Simulation summary

[r2SCAN] B4Ta3(001) surface (Immm, #71), top layer Ta, then B: out-of-plane displacement of outer tantalum atoms (positive away from the slab centre) = -0.05 Å
[r2SCAN] FeNi(20-1) surface (C2/m, #12), top layer Ni, then Fe: out-of-plane displacement of outer nickel atoms (positive away from the slab centre) = -0.12 Å
[r2SCAN] CoGeTa(100) surface (Pnma, #62), top layer Ta, then Co: out-of-plane displacement of outer tantalum atoms (positive away from the slab centre) = -0.49 Å
[r2SCAN] Al2Si2Sr(10-10) surface (P-3m1, #164), top layer a half-occupied layer of Sr, then AlSi: out-of-plane displacement of outer strontium atoms (positive away from the slab centre) = -0.11 Å